Computed values

| formula | space group | theory | remark | formation enthalpy [eV atom⁻¹] | measured |
|---|---|---|---|---|---|
| ZnGeAs2 | R3m | PET-OMAD-S (machine-learned potential) | - | -0.08 | ZnGeAs2 (I-42d): formation enthalpy = -73.2 kJ/mol |
| Au7Al3 | C2/m | MACE-MPA-0 (machine-learned potential) | - | -0.26 | - |
| Sr5CaLi4 | P4/mmm | GGA-PBEsol | - | 0.02 | - |
| CdSe<sub>2</sub>Te<sub>4</sub>Zn<sub>5</sub> | P3m1 | PET-MAD-S 1.6 (machine-learned potential) | - | -0.64 | - |
| AlC<sub>2</sub>SiZr<sub>4</sub> | P-6m2 | r2SCAN-L | - | -0.78 | - |
| Ge<sub>4</sub>MnSe<sub>5</sub> | I4 | GGA-PBEsol | not the ground state | -0.24 | - |
| InSb<sub>2</sub>Zn<sub>2</sub> | Fmm2 | LDA | doubtful: it includes the strain energy of another functional's geometry | 0.08 | - |
| Cu<sub>2</sub>GeSeTe<sub>2</sub> | Cmc2<sub>1</sub> | SevenNet-0 (machine-learned potential) | - | -0.16 | - |
| Nb2AgO6 | P-1 | TM | doubtful: it includes the strain energy of another functional's geometry | -2.10 | - |
| BaGd<sub>2</sub>Te<sub>3</sub> | C2/m | PET-OMat-S (machine-learned potential) | - | -1.52 | - |
| CoGeV | P6<sub>3</sub>mc | r²SCAN | - | -0.26 | - |
| CuRu<sub>4</sub>Sb<sub>3</sub>Sr<sub>2</sub> | P-4m2 | r²SCAN | - | -0.28 | - |
| Al<sub>3</sub>As<sub>3</sub>InSb | P1 | r²SCAN | - | -0.46 | - |
| MnNi3S4 | P-43m | vdW-DF-C09 | - | -0.64 | - |
| CrF<sub>6</sub>Mo | R-3 | GGA-PBEsol | - | -2.40 | - |
| Au<sub>9</sub>CrSc<sub>2</sub> | P4/mmm | vdW-DF2 | doubtful: it includes the strain energy of another functional's geometry | -0.20 | - |
| Co<sub>7</sub>Ga | I4/mmm | HSE06 | doubtful | -0.20 | - |
| C<sub>11</sub>H<sub>17</sub>NSe<sub>3</sub> | P1 | r2SCAN+D3(BJ) | - | -0.06 | - |
| PtCoAl | C2/m | TM | doubtful: it includes the strain energy of another functional's geometry | -0.58 | - |
| cesium tantalum chloride (CsTaCl3) | P63/mmc, hexagonal | LDA | doubtful: it includes the strain energy of another functional's geometry | -1.50 | - |
| Al<sub>5</sub>Ga<sub>2</sub>Sb<sub>7</sub> | R3m | GGA-PBEsol | - | -0.11 | - |
| Au<sub>2</sub>CdS<sub>4</sub>Sn | Pmn2<sub>1</sub> | SCAN | doubtful: it includes the strain energy of another functional's geometry | -0.30 | - |
| V2Pd3Au3 | Fmmm | OFR2 | - | -0.12 | - |
| Ti2ReSe2Te4 | P3m1 | GGA-PBEsol | doubtful: it includes the strain energy of another functional's geometry | -0.50 | - |
| Hg<sub>2</sub>S<sub>2</sub>Se<sub>3</sub>Zn<sub>3</sub> | Imm2 | WC | - | -0.51 | - |
| CdHfO<sub>6</sub>Sc<sub>2</sub> | P-6m2 | GGA-PBEsol | - | -2.80 | - |
| AgFeS<sub>2</sub> (silver iron sulfide) | I-4 | r²SCAN | - | -0.45 | - |
| Ag<sub>3</sub>C<sub>6</sub>KN<sub>6</sub>Zn | P312 | GGA-PBEsol | doubtful: it relaxed to a cell whose proportions differ from the given one's by over 8% | 0.26 | - |
| Ga<sub>2</sub>Mn<sub>2</sub>Si | P-3m1 | LDA | - | -0.18 | - |
| LiCa2AgCl6 | R3 | optPBE-vdW | - | -2.13 | - |
| Al<sub>3</sub>As<sub>6</sub>BGa<sub>2</sub> | Cm | LAK | doubtful: it includes the strain energy of another functional's geometry | -0.35 | - |
| TiCr<sub>2</sub>AlC<sub>2</sub> (chromium titanium aluminum carbide) | P6<sub>3</sub>/mmc | GGA-PBEsol | - | -0.46 | - |